Simulation summary

[HISS] O-site F dopant in a-InGaZnO4, oxygen position formerly bound to zinc (1.96 Å) and indium (2.03, 2.08 Å), electron chemical potential at the CBM, atomic references ½F2 and ½O2 (remark: a learned potential made the glass; not checked against measurements; one site in one model): E_f (q = +1) = -0.29 eV
[r2SCAN+rVV10//rev-vdW-DF2] SiH/Mo(321) adsorption system (remark: the same calculation in rev-vdW-DF2 missed its lab check; some starts fell apart, so it may be short-lived): formation energy (reference species: SiH4(g), H2(g)) = -2.05 eV
[r2SCAN+rVV10//rev-vdW-DF2] cyclo[C(C(C)(CH3))CCHC(CH3)(O)CHCH] adsorbate on the (10-11) surface of ruthenium (remark: the same calculation in rev-vdW-DF2 missed its lab check): energy of formation from CH4(g), H2O(g) and H2(g) = 8.65 eV
[r2SCAN+rVV10//rev-vdW-DF2] O* on Rh(111) with 10.2 pre-adsorbed O* per nm², 1.57 nm² surface supercell (remark: the same calculation in rev-vdW-DF2 missed its lab check on clean surfaces; the slab's lower magnetic state isn't used): formation energy (reference species: H2O(g), H2(g)) = 1.00 eV